Calculated properties

According to r²SCAN+SOC, a (100)-oriented surface of Ga2Zn2Y (P4/nmm, no. 129) (6.1 Å thick layer) (remark: doubtful: the cells may differ in a second way, such as a distortion that only some of them made, so their differences needn't come from the stated change) has a work function φ of 3.86 eV.
According to r2SCAN, the (110) surface of HfTi2C2N (I4mm) (4.4 Å film) has a surface energy σ of 1.71 J m-2.
According to HSE06, a (10-11) surface slab of Ni2PtCo2 (around 9 Å in thickness, indices relative to the ordered structure's axes) has a theoretical band gap of 0.00 eV.
At the GW (G₀W₀@r²SCAN) level, ordered In0.75Ga0.25Se (P-6m2, no. 187) shows a theoretical widest DOS gap near the Fermi level EF of 1.446 eV and a theoretical energy gap between occupied and unoccupied states of 1.446 eV.
According to HSE12s, a neutral Pd self-interstitial in ZnPd5Hf (P4/mmm, no. 123) (28-atom simulation cell) has a density of states N(E) averaged over approximately EF ± 0.4 eV of 0.304 states/eV per atom.
At the rMS-RPBEl level, a (111)-oriented surface of Ti3Sb (Pm-3m, no. 221) (4.7 Å thick layer) shows a work function φ of 3.97 eV.
At the PBEsol level, a (010)-oriented surface of NaHClBr (Cm, no. 8) (6.6 Å thick layer) shows an electron affinity χ of 1.99 eV.
According to LDA, SnHf2S5Se (Cm, no. 8) has a harmonic mean of the directional hole effective masses of 0.458 m_0.
At the LDA level, a 2D form of ordered SnS0.5Se0.5 (Pmc2_1, no. 26) (2L) (remark: doubtful) shows an IP of 4.73 eV.
At the PBEsol level, Er on the Cd site in cadmium selenide (Fm-3m, no. 225) (on 1 of 16 sublattice sites) (remark: doubtful) shows a density of states N(E) averaged over approximately EF ± 0.4 eV of 0.290 states/eV per atom and a spin polarisation of the electronic states near the Fermi level of -62.15 %.
According to PET-MAD-S 1.6+D3(BJ) (machine-learned potential), a neutral Zn-on-Te antisite (site 6 of 7) in Zn6HgTe7 (P1, no. 1) (28-site supercell, all Δμ = 0 relative to the elemental phases) has an E_f of 3.79 eV.
According to PBEsol, a neutral O self-interstitial in Zn4Cd2MgO7 (Cm, no. 8) (42-atom simulation cell) has a largest host-atom relaxation distance of 0.751 Å.
At the LDA level, Si on the As site (site 2 of 2) in Cs2As3 (Fmmm, no. 69) (on 1 of 18 sublattice sites) (remark: doubtful: it includes the strain energy of another functional's geometry) shows a substitutional energy of 0.91 eV.
At the r²SCAN+rVV10 level, Mn on the Mo site in MoNbTi (P3m1, no. 156) (on 1 of 9 sublattice sites) shows a density of states N(E) averaged over approximately EF ± 0.4 eV of 1.046 states/eV per atom.
At the r2SCAN level, Li on the Si site in hexagonal yttrium disilicide (6.25% Li substitution) (remark: doubtful: the k-mesh, or the interpolation on it, may be too coarse) shows a mean distance between the dopant and its 3 nearest neighbours of 2.355 Å.
According to r2SCAN, Rh3Co2Al5 (P2/m) has an enthalpy of formation of -0.91 eV/atom.